With HSE06, we obtain for 5H-VBaO3 a theoretical energy band gap of 0.00 eV.
With HSE03, we obtain for Nb6Au7 (R-3m) a theoretical energy band gap of 0.00 eV.
With r2SCAN, we obtain for Ru2Co2Ag (I4mm) a theoretical energy band gap of 0.00 eV.
With evGW@r²SCAN, we obtain for HfCd4SiO8 (P2/m, #10) a theoretical energy band gap of 2.91 eV.
With TASK, we obtain for MnCaSb2 (P4/nmm, #129) (+3% (001) biaxial strain) a theoretical energy band gap of 0.00 eV.
With HSE06, we obtain for Pb6Se5Te (C2/m, #12) (under 2 GPa pressure) a theoretical energy band gap of 0.69 eV.
With PBEsol, we obtain for ZrCd2 (I41/amd) (-1.5% biaxial strain in the (001) plane) a theoretical energy band gap of 0.00 eV.
With v2-sregTM, we obtain for Al8Ni2PtIrW4 (Fmm2, #42) a theoretical energy band gap of 0.00 eV.